Computed values

[TM] CsBaHgBi (space group F-43m, No. 216): volume per atom = 39.8 Å3/atom
[SevenNet-0 (machine-learned potential)] ZrRuCo4 (space group F-43m, No. 216), (001)-plane biaxial strain: -2%: volume per atom = 12.6 Å3/atom